Calculated properties

When TiNiSi<sub>4</sub> (R-3m) ([11-20] axis strained by +1.5%, remaining dimensions unchanged) is calculated with PBEsol (remark: without LO-TO splitting), the highest zone-center phonon is 412 cm-1.